- CaMgCl4 (P-3m1): PBE+D3(BJ) lattice constant a 3.833 Å, lattice constant c 11.69 Å, density 2.302 g/cm³, mean distance to the nearest neighbour 2.627 Å
- Y3AlN4 (Cmmm), Imma order: PBEsol energy relative to the Cmmm order 0.000 meV/atom
- Ge$_2$SSe, two-dimensional (2D) nanosheet: HSE06@PBE computed band gap 1.77 eV
- rock-salt GeC (Fm$\bar{3}$m, cubic), (001) in-plane biaxial strain of -1.5%: LDA (remark: without LO-TO splitting) highest zone-center phonon frequency 286 cm⁻¹
- orthorhombic In$_4$PAsSb$_2$ (Pmm2, orthorhombic): PBEsol volume 30.5 Å³ per atom
- trigonal MnFe$_2$Ni$_9$ (P$\bar{3}$m1, trigonal), (0001) in-plane biaxial strain of +3%: MEAM (force field) energy relative to the unstrained cell 19.22 meV/atom, mean in-plane stress, positive in tension 8.448 GPa
- orthorhombic Ti$_3$Co$_2$SiP$_2$ (Cmcm, orthorhombic): PBE volume 13.1 Å³ per atom
- YSc4N5 (Immm), -3% biaxial strain in the (100) plane: PBE energy relative to the unstrained cell 31.70 meV/atom, mean in-plane stress, positive in tension -14.27 GPa
- hexagonal Bi$_2$ScAlO$_6$ (P$\bar{6}$m2, hexagonal): SevenNet-0 (machine-learned potential) formation energy -2.16 eV per atom
- ScSbSeTe2, sheet, -0.5% uniaxial strain along a shortest lattice vector: RPBE (remark: doubtful) ionization potential 5.65 eV
- monoclinic Cd$_3$SSe$_2$ (Cm, monoclinic), -1% uniaxial deformation along [001]: r2SCAN lattice constant a 22.33 Å, lattice constant b 4.297 Å, lattice constant c 6.914 Å, density 5.280 g/cm³, mean distance to the nearest neighbour 2.591 Å, shortest distance from Se to its first shell of neighbours 2.635 Å
- orthorhombic WMoFeB$_2$ (Cmmm, orthorhombic): r2SCAN net magnetic moment 0.50 μB per atom
- monoclinic SnZnO$_2$ (C2/m, monoclinic): rev-vdW-DF2 (remark: doubtful) hole mass (harmonic mean over directions) 1.665 m_e
- trigonal PbZnSe$_2$ (P3m1, trigonal): PET-OMat-S (machine-learned potential) formation energy -0.50 eV per atom
- orthorhombic YInGaN$_3$ (Imm2, orthorhombic): PBEsol density 7.158 g/cm³, mean distance to the nearest neighbour 2.205 Å, lattice constant a 3.232 Å, lattice constant b 4.736 Å, lattice constant c 9.563 Å, mean distance from the Ga site to its 6 nearest neighbours 2.234 Å
- orthorhombic La$_3$Ni$_4$Si$_4$ (Immm, orthorhombic): PBEsol density of states within about 0.4 eV of the Fermi level 0.796 states/eV per atom
- B2 YRh (Pm-3m): r2SCAN bulk modulus 117 GPa
- monoclinic B$_3$P$_2$As (Cm, monoclinic): LDA hole mass (harmonic mean over directions) 0.351 m_e
- PbAl2ZrO6 (I-42m): MACE-MPA-0+D3(BJ) (machine-learned potential) formation energy -2.78 eV per atom
- tetragonal Be$_{12}$Pt (I4/mmm, tetragonal), +2.25% uniaxial deformation along [001]: PBE lowest optical phonon at the zone centre (negative if imaginary) 88.25 cm⁻¹
- W3VS5Se3 (P3m1): rev-vdW-DF2 density of states within about 0.4 eV of the Fermi level 0.206 states/eV per atom, spin polarisation near the Fermi level -10.64 %, largest spin moment on one atom 0.710 μB
- 2H-SnS$_2$ (P$\bar{3}$m1, trigonal), (0001)-plane biaxial strain: -3.6%, cell clamped out of plane: PBEsol computed smallest direct gap 1.802 eV [observed: unstrained SnS2 (CdI2 type, P-3m1): smallest direct gap = 2.88 eV (single crystal, forbidden direct transitions, optical absorption)]
- monoclinic WTi$_3$O$_8$ (P2/m, monoclinic): PBEsol lowest optical phonon at the zone centre (negative if imaginary) 105.4 cm⁻¹
- ScP2S4I (P4/mmm): PET-MAD-S 1.6 (machine-learned potential) formation energy -0.56 eV per atom
- orthorhombic BiSbS$_2$I$_2$ (Pmn2$_1$, orthorhombic): PBE+D3(BJ) (remark: doubtful) hole mass (harmonic mean over directions) 0.557 m_e
- WSSe, two-dimensional (2D) nanosheet, biaxial strain ε$_∥$ = +0.75%: PBEsol mean distance to the nearest neighbour 2.448 Å, height between the outermost atoms 3.225 Å, shortest distance from S to its first shell of neighbours 2.410 Å, longest distance from S to its first shell of neighbours 2.410 Å
- hexagonal Ta$_2$NbCN$_2$ (P$\bar{6}$m2, hexagonal): PBE density of states within about 0.2 eV of the Fermi level 0.395 states/eV per atom
- La2ScAlO6 (I4/m), +0.8% biaxial strain in the (001) plane: MACE-MPA-0 (machine-learned potential) volume 12.3 Å³ per atom
- CdZn2In2O6 (R3m), +0.8% biaxial strain in the (11-20) plane: PBEsol (remark: doubtful) hole mass (harmonic mean over directions) 0.863 m_e
- orthorhombic MgGa$_2$GeN$_4$ (Pmm2, orthorhombic), (001) in-plane biaxial strain of -1%: PBEsol computed band gap 0.94 eV
- monoclinic ThCN (C2/m, monoclinic), (100)-plane biaxial strain: +2%, cell clamped out of plane: r2SCAN energy relative to the unstrained cell 10.28 meV/atom, mean in-plane stress, positive in tension 4.518 GPa
- rhombohedral Li$_2$HfTeO$_6$ (R3, rhombohedral): MACE-MPA-0+D3(BJ) (machine-learned potential) formation energy -2.40 eV per atom